1. W5Mo(110) surface [P4/mmm], 6.7 Å film: HSE06 hybrid DFT WF 4.87 eV
2. AlB2-type TiB2 [P6/mmm], Se substituting for B, 1 in 16: HSE06 hybrid DFT electronic density of states near the Fermi level (within about 0.4 eV) 0.231 states/eV per atom